Computed values

Task: estimate the PBEsol+DMFT result for Ta2NbV2N5 [P3m1].
Answer: largest lasting moment of a d shell in the paramagnet 0.085 μB and largest instantaneous moment of a d shell 1.684 μB